{"compound": "orthorhombic VRuPtNi", "space_group": "Pmmm, #47", "system": "niobium dopant on a vanadium site (Nb_V), 1/8 substitution", "method": "r2SCAN+SOC", "remark": "doubtful: it includes the strain energy of another functional's geometry", "substitution energy [eV]": -0.32}
{"compound": "hexagonal Ti₇Nb₃Ga₃Sb₃", "space_group": "P6̄2m, #189", "system": "aluminum dopant on an antimony site (Al_Sb), 1/6 substitution", "method": "DFT-PBEsol", "substitution energy [eV]": 0.55}
{"compound": "monoclinic Ag₂CdSnSe₄", "space_group": "Pm, #6", "system": "aluminum dopant on a cadmium site (Al_Cd), 1/4 substitution", "method": "PET-OMAD-S (machine-learned potential)", "substitution energy [eV]": -1.20}
{"compound": "monoclinic Y₂ScAlO₆", "space_group": "P2₁/c, #14", "system": "lanthanum dopant on an yttrium site (La_Y), 1/8 substitution", "method": "PET-OMat-S (machine-learned potential)", "substitution energy [eV]": 0.38}
{"compound": "Hf₂TlC MAX phase", "system": "silver dopant on a thallium site (Ag_Tl), 1/8 substitution", "method": "DFT (r2SCAN)", "substitution energy [eV]": 0.97}
{"compound": "MgO2", "space_group": "Pa-3", "system": "Ni substituting for Mg, 1 in 16", "method": "hybrid DFT (HSE06)", "substitution energy [eV]": 2.52}
{"compound": "tetragonal LaTi₂Rh₂", "space_group": "I4/mmm, #139", "system": "barium dopant on a lanthanum site (Ba_La), 1/5 substitution", "method": "DFT (r2SCAN)", "substitution energy [eV]": 1.27}
{"compound": "YbAgBi", "space_group": "P63mc", "system": "Pb substituting for Bi, 1 in 12", "method": "DFT (r2SCAN)", "remark": "doubtful", "substitution energy [eV]": 0.12}
{"compound": "rhombohedral Al₂AsSb", "space_group": "R3̄m, #166", "system": "tellurium dopant on an antimony site (Te_Sb), 1/13 substitution", "method": "PET-MAD-S 1.6 (machine-learned potential)", "substitution energy [eV]": -0.82}
{"compound": "monoclinic LaPdGa₂Si", "space_group": "C2, #5", "system": "indium dopant on a silicon site (In_Si), 1/5 substitution", "method": "DFT (r2SCAN)", "substitution energy [eV]": 0.33}
{"compound": "trigonal NbTi₂Si₃C₆", "space_group": "P3m1, #156", "system": "scandium dopant on a titanium site (Sc_Ti) (site 1 of 2), 1/6 substitution", "method": "BEEF-vdW", "substitution energy [eV]": 0.30}
{"compound": "permingeatite (Cu₃SbSe₄)", "system": "arsenic dopant on a copper site (As_Cu) (site 1 of 2), 1/12 substitution", "method": "PET-OMat-S (machine-learned potential)", "substitution energy [eV]": 1.31}
{"compound": "Zn₂SiO₄ phase II", "system": "lead dopant on a zinc site (Pb_Zn), 1/8 substitution", "method": "hybrid DFT (HSE06)", "substitution energy [eV]": 2.02}
{"compound": "orthorhombic CaTi₂O₄", "space_group": "Cmcm, #63", "system": "iron dopant on a titanium site (Fe_Ti), 1/12 substitution", "method": "DFT (r2SCAN)", "substitution energy [eV]": 2.96}
{"compound": "cubic Rb₂NaAsF₆", "space_group": "Fm3̄m, #225", "system": "magnesium dopant on a sodium site (Mg_Na), 1/4 substitution", "method": "DFT (LDA)", "remark": "doubtful: it includes the strain energy of another functional's geometry", "substitution energy [eV]": 0.18}
{"compound": "orthorhombic Mg₂CuGa₈", "space_group": "Cmmm, #65", "system": "indium dopant on a gallium site (In_Ga) (site 1 of 3), 1/24 substitution", "method": "N12", "remark": "doubtful: it includes the strain energy of another functional's geometry", "substitution energy [eV]": 0.34}